Simulation summary

transition-state theory on rev-vdW-DF2//r2SCAN+rVV10 predicts that the reaction Ge-H* + BCl3 → Ge-BCl2* + HCl on H/Ge(100)-(2×1) at one H per dimer atom (1.28 nm² cell, gas at 10 Pa) (remark: this method missed its lab check on sticking probabilities; with estimated vibrations) has a log10 of the site-normalised net rate (s⁻¹) at 150 °C, parallel reactions not considered of -12.2, a log10 of the site-normalised net rate (s⁻¹) at 250 °C, parallel reactions not considered of -9.8, a log10 of the site-normalised net rate (s⁻¹) at 350 °C, parallel reactions not considered of -8.1 and a log10 of the site-normalised net rate (s⁻¹) at 450 °C, parallel reactions not considered of -6.9.